1. amorphous SiO2 with 4.1×10¹⁴ OH/cm², reaction OH* + ethanedithiol → C2H5S2* + H2O (ethanedithiol = 1,2-ethanedithiol), 1.45 nm² supercell, gas pressure 10 Pa: transition-state theory on optB88-vdW//r²SCAN+rVV10 (remark: r2SCAN+rVV10 missed its lab check on sticking probabilities; one patch of a glass that a learned potential made; the slab has a lower form) log10 of the net rate per site in s⁻¹ at 150 °C, for this reaction in the absence of competing ones -10.7, log10 of the net rate per site in s⁻¹ at 250 °C, for this reaction in the absence of competing ones -8.9, log10 of the net rate per site in s⁻¹ at 350 °C, for this reaction in the absence of competing ones -7.8, log10 of the net rate per site in s⁻¹ at 450 °C, for this reaction in the absence of competing ones -7.0
2. amorphous Si3N4 with 4.3 NH2 and 4.3 NH per nm², reaction APTES → C9H22NO3Si* + H* (by N-H scission, opening one of the surface's Si-N bonds; APTES = (3-aminopropyl)triethoxysilane), 1.16 nm² cell, gas at 10 Pa: transition-state theory on HSE06-D3(BJ)//r²SCAN+rVV10 (remark: r2SCAN+rVV10 missed its lab check on sticking probabilities; crowded by its periodic images; its edge-sharing tetrahedra may be unusually reactive; one patch of a glass that a learned potential made; the product can fall back, so it assumes a further step that takes 1 s; the slab has a lower form) log10 of the net rate per site in s⁻¹ at 150 °C, for this reaction in the absence of competing ones -2.2, log10 of the net rate per site in s⁻¹ at 250 °C, for this reaction in the absence of competing ones -4.1, log10 of the net rate per site in s⁻¹ at 350 °C, for this reaction in the absence of competing ones -6.0, log10 of the net rate per site in s⁻¹ at 450 °C, for this reaction in the absence of competing ones -7.3
3. amorphous HfO2 with 6.7×10¹⁴ OH/cm², reaction Hf(NMe2)4 → HfC8H24N4(H)* (in which the surface's O-H bond parts, with what it took from the surface in brackets; Hf(NMe2)4 = tetrakis(dimethylamido)hafnium) at a full inhibitor layer of ethanethiol (bound by EtSH + OH* → C2H5S* + H2O; 3.3 per nm²), 1.19 nm² supercell, gas pressure 10 Pa: transition-state theory on HSE06-D3(BJ)//r²SCAN+rVV10 (remark: not checked against measurements; an unconfirmed saddle; one patch of a glass that a learned potential made; the product can fall back, so it assumes a further step that takes 1 s; with estimated vibrations) log10 of the net rate per site in s⁻¹ at 150 °C, for this reaction in the absence of competing ones -5.7, log10 of the net rate per site in s⁻¹ at 250 °C, for this reaction in the absence of competing ones -8.6, log10 of the net rate per site in s⁻¹ at 350 °C, for this reaction in the absence of competing ones -10.5
4. bare Ru(0001), reaction benzotriazole → C6H4N3* + H* (by N-H scission), 1.01 nm² cell, gas at 10 Pa: transition-state theory on optB88-vdW//r²SCAN+rVV10 (remark: r2SCAN+rVV10 missed its lab check on sticking probabilities; with estimated vibrations) log10 of the net rate per site in s⁻¹ at 150 °C, for this reaction in the absence of competing ones 4.3, log10 of the net rate per site in s⁻¹ at 250 °C, for this reaction in the absence of competing ones 4.3, log10 of the net rate per site in s⁻¹ at 350 °C, for this reaction in the absence of competing ones 4.3, log10 of the net rate per site in s⁻¹ at 450 °C, for this reaction in the absence of competing ones 4.3
5. amorphous Al2O3 with 7.2 OH per nm², reaction O-[C10H23Si]* + MoCl5 → O-MoCl4* + [C10H23Si]Cl at a full inhibitor layer of (dimethylamino)dimethyl(octyl)silane (bound by SiMe2(nOct)(NMe2) + H* → SiC10H23* + C2H7N; 2.7 per nm²), less one molecule per cell,, 1.11 nm² cell, gas at 10 Pa: transition-state theory on rev-vdW-DF2//r²SCAN+rVV10 (remark: not checked against measurements; an unconfirmed saddle; energies may be too low, as the slab itself rearranged; one patch of a glass that a learned potential made; the separated products may be too high; the slab has a lower form; with estimated vibrations) log10 of the net rate per site in s⁻¹ at 250 °C, for this reaction in the absence of competing ones -4.8, log10 of the net rate per site in s⁻¹ at 400 °C, for this reaction in the absence of competing ones -4.1, log10 of the net rate per site in s⁻¹ at 550 °C, for this reaction in the absence of competing ones -3.6
6. clean W(110) surface, reaction [C5H14NSi]* + HfCp(OMe)3 → OMe* + [C5H14NSi]Hf(C5H5)(OMe)2* (HfCp(OMe)3 = (cyclopentadienyl)trimethoxohafnium) at a full inhibitor layer of (dimethylamino)trimethylsilane (bound by SiMe3(NMe2) → SiC5H14N* + ½ H2; 2.0 per nm²), 1.48 nm² supercell, gas pressure 10 Pa: transition-state theory on optB88-vdW//r²SCAN+rVV10 (remark: not checked against measurements; the product can fall back, so it assumes a further step that takes 1 s; with estimated vibrations) log10 of the net rate per site in s⁻¹ at 150 °C, for this reaction in the absence of competing ones -25.9, log10 of the net rate per site in s⁻¹ at 250 °C, for this reaction in the absence of competing ones -24.3, log10 of the net rate per site in s⁻¹ at 350 °C, for this reaction in the absence of competing ones -23.5
7. clean Cu(111) surface, reaction HfCp(OMe)3 → Hf(C5H5)(OMe)2* + OMe* (HfCp(OMe)3 = (cyclopentadienyl)trimethoxohafnium), 0.88 nm² supercell, gas pressure 10 Pa: transition-state theory on rev-vdW-DF2//r²SCAN+rVV10 (remark: this method missed its lab check on sticking probabilities; crowded by its periodic images; the product can fall back, so it assumes a further step that takes 1 s) log10 of the net rate per site in s⁻¹ at 150 °C, for this reaction in the absence of competing ones -11.1, log10 of the net rate per site in s⁻¹ at 250 °C, for this reaction in the absence of competing ones -12.2, log10 of the net rate per site in s⁻¹ at 350 °C, for this reaction in the absence of competing ones -12.8, log10 of the net rate per site in s⁻¹ at 450 °C, for this reaction in the absence of competing ones -13.3